Simulation summary

Crystal, System, Functional, Remark, ⁶⁹Ga isotropic hyperfine coupling [MHz], Anisotropic part (A∥ − a_iso)/2 of the ⁶⁹Ga hyperfine interaction [MHz]
hexagonal gallium mononitride, "nitrogen–gallium divacancy (V_N–V_Ga), charge +2, spin 1, about Cs symmetry, nucleus: Ga with 4 N at 1.92 to 1.95 Å, 1.92 Å from the atom with the most spin, mean of 2 alike", r²SCAN on HSE06 geometries, the isotropic part lacks core polarization; in a test radical the isotropic part was over 25% off the all-electron value, -53.7, -0.45